HfTiZnN in Cmcm, (130) surface
functional: r²SCAN
γ_surf: 2.0 J m-2

Ga4SiSb2Te in I-42m, (101) surface
functional: r2SCAN+rVV10
γ_surf: 0.8 J m-2

Ga2Nb3 in P4/mbm, (3 1 0) face
functional: r²SCAN
γ_surf: 2.4 J m-2

Sr3ZnAl4 in Pmmn, (110) surface
functional: r²SCAN
γ_surf: 0.7 J m-2

Al4Se3 in Pnnm, (1 0 0) face
functional: r2SCAN+rVV10
γ_surf: 0.5 J m-2

Mo3Ti3B4 in Amm2, (1 2 0) face
functional: r²SCAN
γ_surf: 3.3 J m-2

Sc2SiS in Cmcm, (010) surface
functional: r²SCAN
γ_surf: 0.6 J m-2

Nb2Ni3Ga in P63/mmc, (11-22) surface
functional: r²SCAN
γ_surf: 2.4 J m-2

Rh6La2B in Fm-3m, (1 1 0) face
functional: r²SCAN
γ_surf: 1.6 J m-2

NaC10NF14 in P-1, (0 1 0) face
functional: r²SCAN
γ_surf: 0.0 J m-2

NbMnLaCaO6 in Pc, (0 1 0) face
functional: r2SCAN+U
γ_surf: 1.1 J m-2

MnSbSe2Cl in C2/m, (2 0 -1) face
functional: r²SCAN
remark: may be polar
γ_surf: 0.2 J m-2

FeSb2O6 in P42/mnm, (1 0 1) face
functional: r²SCAN
γ_surf: 1.0 J m-2

Sc3LiO4 in Pm-3m, (3 1 0) face
functional: r²SCAN
γ_surf: 1.5 J m-2

ordered Mg0.8Cd0.2Te in I-4, (1 2 0) face
functional: r2SCAN+rVV10
γ_surf: 0.5 J m-2

InNdSrO4 in I4mm, (1 0 1) face
functional: r²SCAN
remark: perhaps lowered by a distortion
γ_surf: 0.9 J m-2

GaCo4Ge3 in R3, (10-11) face
functional: r²SCAN
γ_surf: 1.4 J m-2

olivine ZnLu2S4, (0 1 1) face
functional: r²SCAN
γ_surf: 0.8 J m-2

Pt2GdO4 in I41/a, (1 0 1) face
functional: r²SCAN
γ_surf: 1.6 J m-2

Hf4C3O in R-3m, (0001) face
functional: r²SCAN
γ_surf: 1.0 J m-2

LaGeH in Cmcm, (130) surface
functional: r²SCAN
γ_surf: 0.9 J m-2

SnIn5Sb3Te in C2221, (1 1 1) face
functional: r2SCAN+rVV10
γ_surf: 0.6 J m-2

ZnHgMg2Se4 in I-42m, (1 1 4) face
functional: r2SCAN+rVV10
γ_surf: 0.6 J m-2

B8O in Cm, (0 0 1) face
functional: r²SCAN
remark: may be polar
γ_surf: 2.6 J m-2

PdNi2Sc6 in Immm, (1 1 0) face, no spin
functional: r²SCAN
γ_surf: 1.3 J m-2

Au2S3 in Fdd2, (1 1 0) face
functional: r2SCAN+rVV10
γ_surf: 0.3 J m-2

TbK3F6 in P21/c, (1 1 -3) face
functional: r²SCAN
γ_surf: 0.4 J m-2

AgCu4Nd in F-43m, (1 1 0) face
functional: r²SCAN
γ_surf: 1.5 J m-2

La2O2Te in I4/mmm, (102) surface
functional: r2SCAN+rVV10
γ_surf: 0.9 J m-2

Sn8Ni7 in P2/m, (0 0 1) face, no spin
functional: r²SCAN
γ_surf: 1.1 J m-2

Hf4GaN2 in Cmcm, (001) surface
functional: r²SCAN
γ_surf: 2.1 J m-2

ZnAg2SiS4 in I-4, (2 1 3) face
functional: r2SCAN+rVV10
remark: perhaps lowered by a distortion
γ_surf: 0.7 J m-2